Compound	Symmetry	Method	Result	experimental value
hexagonal SrH$_2$ (strontium hydride)	P6$_3$/mmc, hexagonal	r2SCANh	calculated band gap 2.36 eV	-
cubic LiAgS	F-43m, cubic	r2SCAN+rVV10	formation energy from the elements -0.76 eV atom⁻¹	-
ZrNiAl-type GdPdAl	-	DFT-r2SCAN	formation energy from the elements -0.85 eV atom⁻¹	-
cubic MgCr$_3$O$_4$	P-43n, cubic	DFT-HSE06	volume 10.8 Å3/atom	-
triclinic Ra$_2$BaUO$_6$	P1, triclinic	DFT-HSE06	calculated band gap 4.12 eV	-
cubic Rb$_2$CaFe(CN)$_6$	Fm-3m, cubic	DFT-r2SCAN	formation energy from the elements -0.41 eV atom⁻¹	-
tetragonal RbAgBr$_3$	I4/mmm, tetragonal	DFT-HSE06	calculated band gap 0.00 eV	-
cubic V$_{13}$Al$_3$	Pm-3m, cubic	DFT-r2SCAN	mass density 5.45 g cm⁻³; energy relative to competing phases 15 meV/atom; cohesive energy of the solid 4.66 eV atom⁻¹; DOS(E$_F$) 0.43 per eV per atom	-
CdS2O7	P21	G₀W₀@r2SCAN	minimum direct G0W0 band gap (r2SCAN starting point) 8.09 eV; r2SCAN-based G0W0 direct–fundamental gap difference 0.06 eV	-
rhombohedral AuIn$_3$Bi	R3m, rhombohedral	DFT-r2SCAN	volume 30.1 Å3/atom	-
γ-palladium dichloride	P2$_1$/c, monoclinic	rev-vdW-DF2	formation energy from the elements -0.61 eV atom⁻¹	PdCl2 (phase not stated): formation enthalpy -199 kJ/mol (298 K)
PdTa2Se5	C2/m	DFT-r2SCAN	formation energy from the elements -0.81 eV atom⁻¹	-